DFT results

Formula & Space group & Method & Result \\
\hline
LaCeCuS$_{4}$ & P2$_{1}$/m & r2SCAN & current spin polarization -19 % \\
Y2Ni3Si2 & C2/m & r2SCAN & volume 16.1 A^3/atom \\
MgSn$_{2}$Se$_{4}$ & C2 & r²SCAN+rVV10 & principal component of the electric field gradient at the magnesium site -1.45 ×10²¹ V/m²; Mg quadrupolar asymmetry parameter η$_{Q}$ 0.75; modulus of the magnesium nuclear quadrupole coupling e²Qq/h 6.97 MHz; highest Mg NQR frequency 1.92 MHz \\
KNiFe$_{2}$Cl$_{8}$ & C2/m & r²SCAN+U+rVV10 & E$_{form}$ -1.22 eV atom⁻¹ \\